First-principles data

Compound; Symmetry; Case; Method; Lattice constant a [Å]; Lattice constant c [Å]; Density [g/cm³]; Mean distance to the nearest neighbour [Å]; Shortest distance from Ti to its first shell of neighbours [Å]; Longest distance from Ti to its first shell of neighbours [Å]
Pt2TiSe6; P-3m1; -1.2% uniaxial strain along [1-100]; PBE+D3(BJ); 3.658; 15.73; 8.242; 2.525; 2.577; 2.589